Calculated properties

Q: What does r²SCAN give for Ta at the Σ13 (320)[001] symmetric tilt grain boundary in fcc Cu (1.45 solute atoms per nm²) (remark: this method missed its lab check)?
A: The segregation energy from its most stable site in bulk Cu (negative if bound) (most stable site) is -0.80 eV.

Task: estimate the r²SCAN result for Mn diffusion along the coincidence interface of Cu(111) with bcc Ta(110) (14:10 lattice match, 10.2° rotation, strains of 3.1% and -2.7% in Ta) (remark: this method missed its lab check; an idealized interface).
Answer: segregation energy from its most stable site in bulk Cu (negative if bound) -0.10 eV

Q: What does RPBE give for Ti diffusion along the coincidence interface of Cu(111) with Si-terminated 3C-SiC(111) (matched at 13:9 surface cells, rotated by 13.9°, SiC strained by -1.4% and -1.4%) (remark: the same calculation in r2SCAN missed its lab check; an idealized interface)?
A: The segregation energy from its most stable site in bulk Cu (negative if bound) is -0.88 eV.

Q: What does PBEsol give for Co diffusion along the coincidence interface of Cu(111) with N-terminated wurtzite AlN(000-1) (matched at 13:9 surface cells, rotated by 13.9°, AlN strained by -2.2% and -2.2%) (remark: the same calculation in r2SCAN missed its lab check; an idealized interface; the cell's two interfaces act on each other across the thin layer)?
A: The segregation energy from its most stable site in bulk Cu (negative if bound) is -0.03 eV.